crystal & symmetry & observed & method & remark & net magnetization [Bohr magnetons per atom] \\
\hline
rhombohedral CdAlSbSe & R3m, No. 160 & - & r2SCAN & - & 0.00 \\
DyFe₂Co₂B (dysprosium iron cobalt boride) & Cmm2 & DyFe2Co2B (P6/mmm): saturation moment per atom = 0.567 μB & r2SCAN & 4f moments left out & 0.00 \\
chalcopyrite lithium aluminum ditelluride & - & - & r2SCAN+rVV10 & - & 0.00 \\
Sc2Ni12P7 & P-6 & - & PBEsol & - & 0.00 \\
TbNi6Ge4 & P-6m2 & - & r2SCAN & 4f moments left out & 0.00 \\
monoclinic LaCoN$_{3}$ & P2$_{1}$/c, No. 14 & - & r2SCAN & - & 0.00 \\
YBi3S6 & P21/m & - & r2SCAN+rVV10 & - & 0.00 \\
orthorhombic Ba$_{2}$Zn$_{3}$Si & Fmmm, No. 69 & - & r2SCAN & - & 0.00 \\
monoclinic Sr$_{3}$Al$_{2}$Ge$_{4}$ & C2/m, No. 12 & - & r2SCAN & - & 0.00 \\
rhombohedral Hf$_{5}$C$_{4}$N & R-3m, No. 166 & - & r2SCAN & - & 0.00 \\
hexagonal Hf$_{2}$Ta$_{2}$Al$_{3}$ & P6/mmm, No. 191 & - & r2SCAN & - & 0.00 \\
tetragonal AgMnInTe$_{3}$ & I-42d, No. 122 & - & r2SCAN & - & 0.00 \\
triclinic TaBr$_{4}$Cl & P-1, No. 2 & - & r2SCAN & - & 0.00 \\
tetragonal ZrPd$_{7}$ & P4/mmm, No. 123 & - & r2SCAN & - & 0.00 \\
orthorhombic AgCdSeF & Pmma, No. 51 & - & r2SCAN & - & 0.00 \\
orthorhombic tin monotelluride & Pnma, No. 62 & - & rev-vdW-DF2 & - & 0.00 \\
monoclinic AgCdInPo$_{3}$ & Cm, No. 8 & - & r2SCAN+rVV10 & - & 0.00 \\
cubic ScRe$_{2}$ & Fd-3m, No. 227 & - & r2SCAN & - & 0.00 \\
cubic Ni$_{3}$InH & Pm-3m, No. 221 & - & r2SCAN & - & 0.00 \\
β-zinc diphosphide & P2$_{1}$/c, No. 14 & - & r2SCAN+rVV10 & - & 0.00 \\
orthorhombic Ti$_{6}$MoCo$_{5}$ & Immm, No. 71 & - & r2SCAN & - & 0.25 \\
orthorhombic Ca$_{3}$ZnGe$_{3}$ & Imm2, No. 44 & - & r2SCAN & - & 0.00 \\
hexagonal NaHf$_{3}$N$_{4}$ & P6$_{3}$/mmc, No. 194 & - & r2SCAN & - & 0.00 \\
triclinic Rb$_{3}$Se$_{5}$ & P1, No. 1 & - & r2SCAN & - & 0.00 \\
orthorhombic YPdSi & Pmmn, No. 59 & - & r2SCAN & - & 0.00 \\
orthorhombic MgZnS$_{2}$ & Pmn2$_{1}$, No. 31 & - & r2SCAN+rVV10 & - & 0.00 \\
trigonal lutetium oxysulphide & P-3m1, No. 164 & - & r2SCAN & - & 0.00 \\
HoO(NO3) & Aem2 & - & rev-vdW-DF2 & 4f moments left out & 0.00 \\
orthorhombic BiInTe & Pnma, No. 62 & - & HSE06 & - & 0.00 \\
orthorhombic Sc$_{7}$Rh$_{2}$Se$_{2}$ & Imm2, No. 44 & - & r2SCAN & - & 0.00 \\
NaMn2Cl6 & C2/m & - & r2SCAN & - & 0.00 \\
triclinic SrZnCo(PO$_{4}$)$_{2}$ & P-1, No. 2 & - & r2SCAN+U & - & 0.00 \\